Computed values

compound, space group, functional, E_form [eV/atom]
ordered Sn₀.₅Ge₀.₅, P6₃/mmc, PBE, 0.2